PBEsol run on antimony cluster containing 2 atoms, supported on ruthenium(0001), lowest form found, unreacted with the surface (remark: the same calculation in r2SCAN+rVV10 missed its lab check) finished: energy gain per atom on clustering of isolated adatoms (positive if clustering is favourable) = 0.05 eV, energy required to detach a single atom from the cluster onto the bare surface as an isolated adatom = 0.09 eV, binding energy per atom relative to free atoms (positive = bound) = 4.95 eV